Computed values

- CoO6Sr2Te(011) surface in P2_1/c, no. 14, half a plane of Co termination above O, from the bulk band edges: r2SCAN+U EA 2.32 eV